Computed values

When AlN is calculated with HSE06@PBE, the theoretical bandgap is 5.54 eV. In experiments on it, the band gap is 6.2 eV (2H, direct).

We ran PET-OMAD-S (machine-learned potential) on an Al$_{\mathrm{Si}}$ center in α-Ti$_{3}$C$_{2}$Si (substitution level 1/8) and found that its substitution energy is 0.55 eV.